First-principles data

Task: estimate the DD-RSH-CAM result for Mn replacing Al (Mn_Al) in ordered Sc0.125Al0.875N (Cm) (alloy with ordered site occupancy, 2a crystallographic site with 4 adjacent nitrogen atoms, 1.91 Å away on average).
Answer: distance from the Mn atom to its nearest neighbour, N (charge +4) 1.86 Å, displacement of the Mn atom from the lattice site (charge +4) 0.03 Å, distance from the Mn atom to its nearest neighbour, N (charge +2) 1.84 Å, displacement of the Mn atom from the lattice site (charge +2) 0.04 Å, distance from the Mn atom to its nearest neighbour, N (charge +1) 1.89 Å and displacement of the Mn atom from the lattice site (charge +1) 0.09 Å